Computed values

crystal; space group; case; theory; result
AsCu2O7V; P-1; (01-1) surface; r2SCAN+U+rVV10; surface energy 0.7 J/m2
N2Zr3; R-3c; -; GGA-PBEsol; "density 7.11 g/cm³; energy above competing phases 31 meV/atom; states at Fermi level 0.40 per eV per atom"